DFT results

With DFT-PBE, we obtain for Li2GeWO6 (R-3) (+2.4% biaxial strain in the (10-10) plane) a calculated min. direct gap of 2.869 eV.